Simulation summary

rev-vdW-DF2 run on IrCl(CO)3 on Si/Ir(111) at an Si precoverage of 7.8 atoms/nm², surface cell area 1.03 nm² (remark: this method missed its lab check on clean surfaces; a bond is so stretched that an adsorbate may be little more than its pieces; it may split as it lands) finished: chemisorption or physisorption energy (negative if bound) = -2.48 eV, ΔΔE_ads vs. clean surface (positive = weaker binding) = 0.85 eV
r²SCAN+rVV10 run on hexafluoroacetylacetone (enol) adsorbed on amorphous Al2O3 with 7.2 F per nm², adsorbed without dissociation, 0.90/nm² (remark: not checked against measurements; one small patch, and a learned potential made the glass; the surface is metastable, as it has a lower form) finished: E_slab+ads − E_slab − E_ads,free = -1.51 eV
RPBE//rev-vdW-DF2 run on adsorbed TiI4 on the Si-terminated (111) surface of C54-phase TiSi2 at a CH3 precoverage of 8.8 nm⁻², surface cell area 1.36 nm² (remark: the same calculation in rev-vdW-DF2 missed its lab check on clean surfaces; the surface itself rearranges; may include a further rebuilding of the surface) finished: chemisorption or physisorption energy (negative if bound) = 0.15 eV
r²SCAN+rVV10 run on ZrCp(NMe2)3 adsorbed on GaN(0001), with NH2 on three in four of the top Ga atoms and NH3 on the rest, adsorbed without dissociation, 0.95/nm² (remark: not checked against measurements; the slab has an unscreened polarization field) finished: E_slab+ads − E_slab − E_ads,free = -0.80 eV
HSE06-D3//r²SCAN+rVV10 run on ClF3 on hydroxylated β-Ga2O3(010) carrying 5.8 on-top and 5.8 bridging OH groups per square nanometre, adsorbed without dissociation, 0.73/nm² (remark: not checked against measurements; partly dissociated, with a bond stretched by over 18%; at best metastable, as a reacted form is lower in r2SCAN+rVV10) finished: E_slab+ads − E_slab − E_ads,free = -0.92 eV
rev-vdW-DF2 run on I adatom on Si-terminated tetragonal WSi2(112) at a N(CH3)2 precoverage of 4.0 nm⁻², surface cell area 1.24 nm² (remark: this method missed its lab check on clean surfaces) finished: chemisorption or physisorption energy (negative if bound) = -2.54 eV, ΔΔE_ads vs. clean surface (positive = weaker binding) = 0.21 eV
rev-vdW-DF2//r²SCAN+rVV10 run on CH4 on the unhydroxylated, clean rutile GeO2(110) slab, adsorbed without dissociation, 0.93/nm² (remark: depends on the slab's thickness) finished: E_slab+ads − E_slab − E_ads,free = -0.23 eV
ωB97M-V//r²SCAN+rVV10 run on Hf(NMe2)4 adsorbed on bare tetragonal SrTiO3(001), SrO-ended, adsorbed without dissociation, 0.83/nm² (remark: not checked against measurements; the real surface's reconstruction is left out) finished: E_slab+ads − E_slab − E_ads,free = -3.21 eV